{"compound": "Cu", "space_group": "Fm-3m", "system": "W-C pair (W on Cu's site and interstitial C), 108-site supercell, 1.90 Å apart, sharing 4 host neighbours, C beside 5 Cu", "method": "r2SCAN", "remark": "not checked against measurements", "binding energy (positive for attraction) [eV]": 1.232}
{"compound": "cubic Al", "space_group": "Fm-3m, No. 225", "system": "Ru-F complex (substitutional Ru and off-center substitutional F on two Al sites), 108-site cell, d_pair = 3.42 Å, site-to-site distance 2.82 Å, 1 host neighbor in common, CN(F–Al) = 3", "method": "r2SCAN", "remark": "this method missed its lab check on indium's pairs in Cu and Ag; may include binding to the vacancy beside F; may not be converged with the k-mesh", "binding energy (positive for attraction) [eV]": -0.015}